Simulation summary

Task: estimate the SevenNet-0 (machine-learned potential) result for a neutral Mn interstitial in AgMnTiS4 (Imma) (28-atom cell, from the pure elements).
Answer: defect formation energy 0.1 eV

Task: estimate the r2SCAN+D3(BJ) result for a neutral vacancy on the N sublattice (site 4 of 6) in Ga2AlN3 (Pm, No. 6) (supercell size: 48 atoms, reference: pure elements) (remark: doubtful: it includes the strain energy of another functional's geometry).
Answer: defect formation energy 5.9 eV

Task: estimate the r2SCAN result for a neutral Ag-on-Cu antisite defect in AgCu2 (I4/mmm, No. 139) (27-atom supercell, Cu-rich conditions).
Answer: defect formation energy -0.1 eV

Q: What does r2SCAN+D3(BJ) give for a neutral vacancy on the Au sublattice in Ca4AuZn (P4/mmm, No. 123) (supercell size: 24 atoms, reference: pure elements)?
A: The defect formation energy is 2.0 eV.

Q: What does PET-OMat-S (machine-learned potential) give for a neutral Cu-on-Sc antisite (next to 3 Cu, 4 Ni and 1 Pd) in Sc4PdNi2Cu (R-3m) (32-atom cell, from the pure elements)?
A: The defect formation energy is 1.1 eV.

Task: estimate the LDA result for a neutral Ge-on-Si antisite defect in Sr2AgGeSi2 (Fmmm, No. 69) (supercell size: 24 atoms, reference: pure elements) (remark: doubtful: it includes the strain energy of another functional's geometry).
Answer: defect formation energy -0.1 eV

Q: What does r2SCAN give for a neutral vacancy on the Hf sublattice (next to 3 Se and 3 Te) in a sheet of Hf2PtSe3Te3 (supercell size: 27 atoms, reference: pure elements)?
A: The defect formation energy is 5.9 eV.

Q: What does r2SCAN give for a neutral native Ge interstitial in Sn6Ge9Si (Cm, No. 8) (supercell size: 32 atoms, reference: pure elements)?
A: The defect formation energy is 2.6 eV.

Task: estimate the PBEsol result for a neutral Ni vacancy (site 2 of 4) in CoPd2Ni9 (P4/mmm) (48-atom cell, from the pure elements).
Answer: defect formation energy 1.3 eV

Task: estimate the r2SCAN result for a neutral Ti vacancy in HfTi2AlN (Cmcm) (30-atom cell, from the pure elements).
Answer: defect formation energy 3.5 eV

Task: estimate the rVV10 result for a neutral vacancy on the Se sublattice (site 1 of 5) in Ti2Pt2Se5Te3 (P3m1, No. 156) (supercell size: 36 atoms, reference: pure elements).
Answer: defect formation energy 1.7 eV

Q: What does r2SCAN give for a neutral vacancy on the Sc sublattice (next to 1 Al, 7 Mg and 6 Sc) in Mg5Sc6Al (Cmmm, No. 65) (supercell size: 36 atoms, reference: pure elements)?
A: The defect formation energy is 1.6 eV.